{"compound": "FeTaS4", "space_group": "P-6m2", "method": "SCAN", "DOS within ~0.2 eV of EF [states/eV per atom]": 0.441, "DOS spin polarization near EF [%]": -32.54, "maximum local spin moment [μ_B]": 2.132}
{"compound": "Hf1 N3 Ta1 Ti1", "space_group": "P3̄m1", "system": "under biaxial strain of -1.5% in the (0001) plane", "method": "LDA", "a [Å]": 3.018, "c-axis length [Å]": 15.23, "crystal density [g/cm^3]": 12.42, "avg. NN distance rNN [Å]": 2.141, "shortest center-to-vertex distance in the Ta coordination polyhedron [Å]": 2.157, "maximum distance from Ta to its first-shell neighbors [Å]": 2.173}
{"compound": "As1 Ga2 P1", "space_group": "P3m1", "method": "LDA", "computed direct gap Eg,dir [eV]": 0.939, "experiment": "GaP0.5As0.5 (alloy, F-43m): smallest direct gap 2.04 eV (polycrystal, 1e+17 carriers per cm³, 300 K, electroreflectance)"}
{"compound": "Re2 S3 Se5 W2", "space_group": "P3m1", "method": "optB88-vdW", "mean atomic volume [A^3/atom]": 20.0}
{"compound": "F2 O1 Sb2 Sr2 Ti2", "space_group": "I4/mmm", "system": "under biaxial strain of +1% in the (001) plane", "method": "PET-OMat-S (machine-learned potential)", "mean atomic volume [A^3/atom]": 20.4}
{"compound": "hexagonal lanthanum oxysulfide", "space_group": "P3̄m1", "system": "+1.5% (0001) biaxial strain, out-of-plane dimension fixed", "method": "RPBE", "computed direct gap Eg,dir [eV]": 3.365}
{"compound": "Li2 Pb1 Sn1", "space_group": "P4/mmm", "system": "-3% [110] uniaxial strain", "method": "PBE", "remark": "doubtful: the k-mesh, or the interpolation on it, may be too coarse", "DOS within ~0.2 eV of EF [states/eV per atom]": 0.391, "average band velocity magnitude at EF [10⁵ m/s]": 9.554}
{"compound": "YCr6Ge6", "space_group": "P6/mmm", "system": "+1% uniaxial strain along [0001], other dimensions held", "method": "PBEsol", "avg. NN distance rNN [Å]": 2.558, "shortest center-to-vertex distance in the Ge coordination polyhedron [Å]": 2.533, "maximum distance from Ge to its first-shell neighbors [Å]": 3.179}